C14H18Br2At2N2 (P-1) was studied in r2SCAN+D3(BJ)-ATM+SOC, where its computed Eg equals 2.31 eV.
Within r2SCAN+rVV10, orthorhombic V2Cu3Pd3 (Fmmm) is found to have a magnetic moment per atom of 0.66 μB/atom.
Within PBEsol, orthorhombic Au6Mn5 (Immm) (remark: not the ground state) is found to have a computed Eg of 0.00 eV.
Within HSE06+D3, monoclinic AsCl5 (P21/c) (at the lattice parameters of SbCl5) is found to have a computed smallest direct gap of 2.761 eV.
Within PBEsol, CrRh6Ru (P4/mmm) is found to have a volumetric mass density of 12.04 g/cc, a mean nearest-neighbour (NN) spacing of 2.651 Å, a length of lattice vector a of 3.758 Å, a cell parameter along the c axis of 7.528 Å and a Ru-site bond length averaged over the 12 nearest neighbours of 2.666 Å.
Within r²SCAN, orthorhombic PdAgCuO4 (Imma) (+1% isotropic strain within the (001) plane) is found to have an atomic volume of 11.9 Å³ per atom.
tetragonal CaNi2AlSi (I-4m2) was studied in r²SCAN, where its formation energy per atom equals -0.47 eV per atom.
Within optB88-vdW, orthorhombic Pd2P (Cmc21) is found to have a D(E) averaged from about 0.4 eV below to about 0.4 eV above EF of 0.365 states/eV per atom.
cubic Co (Fm-3m) was studied in r²SCAN, where its Debye temperature ΘD from the average sound velocity equals 521.7 K. When it is measured, the Debye temperature is 410 K (cubic).
Within B1WC, hexagonal As2O3 (P63mc) (under 12 GPa) is found to have a computed Eg of 2.25 eV. When As2O3 (phase not stated) at ambient pressure is measured, the band gap is 4.0 eV (approximate value).
tetragonal Ru3CoNiAl5 (P4mm) was studied in HSE06, where its formation energy per atom equals -0.77 eV per atom.
Within PBEsol, orthorhombic PuCoC2 (Amm2) (+2.25% isotropic strain within the (001) plane) is found to have a lowest q = 0 optical phonon frequency ν_opt (minus sign if imaginary) of 162.9 1/cm.
Within PBEsol+DMFT, Mn3O (P6322) (remark: not the ground state) is found to have a largest lasting magnetic moment of any d shell in the paramagnetic regime of 2.214 μB and a largest unscreened (instantaneous) d-shell local moment of 2.865 μB.
Within PBEsol+DMFT, CrPd3 (I4/mmm) (at 5 GPa) is found to have a largest lasting magnetic moment of any d shell in the paramagnetic regime of 4.170 μB and a largest unscreened (instantaneous) d-shell local moment of 4.285 μB.
orthorhombic ScTa5 (Cmmm) (under 1 GPa) was studied in r2SCAN+SOC, where its D(E) averaged from about 0.2 eV below to about 0.2 eV above EF equals 1.245 states/eV per atom and its enthalpy relative to the Cm phase equals -79.77 meV/atom.
Within PBEsol, NiRhPdGa (F-43m) (-1% biaxial strain in the (001) plane) is found to have a mL (most magnetic element) of 0.076 μB, an energy difference ΔE with respect to the unstrained lattice of 0.720 meV/atom and a direction-averaged in-plane stress σip (positive for tension) of -0.751 GPa.